DFT results

GW (G0W0 from PBE) gives Sr2TlInCl6 [R3] a theoretical E_g of 5.72 eV.